GGA-PBEsol predicts that O replacing P (O_P) (site 1 of 2) in ordered GaP0.5As0.5 (Cm) (under +2% of biaxial strain in the (010) plane ({110} on the underlying cubic axes), 12.5% O) has a lattice constant a of 13.26 Å, a b of 3.837 Å, a c of 6.930 Å, an average distance from the dopant site to its 4 nearest neighbors of 2.161 Å and a ΔV/V (per-atom volumes) of -1.210 %.
r²SCAN predicts that TiAl3N4 (I4/mmm) has a lattice constant a of 4.106 Å, a c of 8.228 Å, a ρ of 4.425 g cm⁻³, a nearest-neighbor distance averaged over all atoms of 2.025 Å and a smallest interatomic separation of 1.976 Å.
r²SCAN predicts that AuAg7 (Fm-3m) has a lattice constant a of 8.212 Å.
r²SCAN gives YB2C (Pbam) a lattice constant a of 6.730 Å, a b of 6.840 Å and a c of 3.740 Å.
r2SCAN+rVV10 predicts that Au substituting for Cu in LaCu2Sb2Se2O4 (I4/mmm) (1 in 8) has a lattice constant a of 3.853 Å, a c of 24.82 Å, an average distance from the dopant site to its 8 nearest neighbors of 2.672 Å and a ΔV/V (per-atom volumes) of 0.875 %.
r²SCAN predicts that Y substituting for Zr in ZrTiO4 (P2/c) (1 in 4) has a lattice constant a of 4.933 Å, a b of 5.215 Å, a c of 5.118 Å, an average distance from the dopant site to its 8 nearest neighbors of 2.334 Å and a ΔV/V (per-atom volumes) of 2.453 %.
rVV10 predicts that CuN3C3H4Cl (P-1) has a lattice constant a of 6.586 Å, a b of 6.656 Å and a c of 6.706 Å.
rVV10 gives SnNb2MoS8 (P3m1) a lattice constant a of 3.406 Å and a c of 24.41 Å.